We ran r²SCAN+rVV10//rev-vdW-DF2 on the reaction CH3C(C)C(CH)CH3* → CH3C(C)CCH3* + CH* on Ru(0001) (remark: not checked against measurements) and found that its ΔE<sub>rxn</sub> (species adsorbed separately) is -0.07 eV.